Simulation summary

Crystal; Space group; System; Theory; Remark; Result
4-atom Ni cluster on TiN(111) terminated by a complete NH layer at the positions of the next N layer; -; lowest-energy flat-lying configuration; r2SCAN+rVV10; an idealized termination; "r_min(Ni-Ni) within the cluster 2.44 angstrom; shortest adsorbate–N(surface) distance 1.86 angstrom; overall charge state of the cluster from Bader charge analysis 1.64 e; net spin magnetization of the cluster by Hirshfeld partitioning 1.2 Bohr magnetons; adhesion energy relative to the free cluster frozen in its supported geometry (positive = bound) 7.94 eV"
vapor-phase elimination of atomic Cl from IrCl(CO) to give Ir(CO); -; -; B2GP-PLYP-D3(BJ)//ωB97X-D3(BJ); not checked against measurements; bond cleavage energy at 0 K 3.26 eV
RuO(C6H6)(ads) → RuO(ads) + C6H6(ads) on Ru(10-15); -; -; harmonic transition-state theory on RPBE//rev-vdW-DF2; -; base-10 logarithm of the per-site reverse rate constant in s⁻¹ at 300 °C and unit coverages 6.7
polar o-ZrO2 with 3.12% of the cations replaced by Ca and 1.56% of the O sites left vacant as compensation; -; (111) film, equibiaxial strain 0%, one SQS realization, cell contents Zr31CaO63; r2SCAN+rVV10; not checked against measurements; "εr^S (static, mean) 25.1; static dielectric constant normal to the film at fixed strain 25.6; average high-frequency dielectric constant ε∞ 4.99; εaa(0) at fixed strain, a being the long axis 21.3; static dielectric constant along b at fixed strain 26.3; static dielectric constant parallel to the polarization axis c at constant strain 27.7"
one Cr atom on a free-standing 1H-MoS2 sheet with an O impurity on one S site of the upper surface; -; adsorption geometry, approach from the underside; r2SCAN+rVV10; this method missed its lab check; signed height from the midplane of the layer, positive above -3.10 angstrom
fragmentation of gas-phase MoCl2(CO)3⁺ to CO⁺ and neutral MoCl2(CO)2; -; -; ωB97M-V//ωB97X-D3(BJ); not checked against measurements; energy change on dissociation at 0 K 6.97 eV
SiO2-on-silicon system with (001) substrate orientation; -; "O atom (bonded to 2 Si at 1.62 to 1.64 Å with an angle of 118°; 2.7 Å from the defect's centre; 4.8 Å into the amorphous SiO2 from the interface) at an O vacancy (charge 0; 3.1 Å into the amorphous SiO2 from the interface) in a stack"; PBEsol ΔSCF on HSE06 geometries; "atoms' shifts narrowly missed their lab check; one small model of the interface"; "O 1s chemical shift relative to the same atom in the absence of the defect -0.35 eV; O 1s initial-state shift referenced to the same atom without the defect -0.10 eV; final-state relaxation contribution to the O 1s BE shift vs. the same atom with no defect -0.25 eV"
diamond cubic Si; Fd-3m; B on Si's site next to In on Si's site, in its lowest form at each charge; DD-r2SCAN; the pair may not be bound; "ε(−/2−) − Ev 0.64 eV; pressure coefficient of the (-1/-2) charge transition level with respect to the valence band edge -7 meV/GPa; pressure coefficient of the depth of the (-1/-2) charge transition level below the conduction band edge -10 meV/GPa"